Simulation summary

compound; system; theory; energy required to deform the sheet [eV]
single Pb atom on freestanding monolayer 1H-MoSe2 with one Mo and three adjacent Se atoms removed from the upper face; at the transition state for crossing the sheet; r2SCAN+rVV10; 2.23
free-standing monolayer 1T-PtSe2 with one Pt vacancy and one adsorbed Cd atom; at the transition state for crossing the sheet; r2SCAN+rVV10; 1.26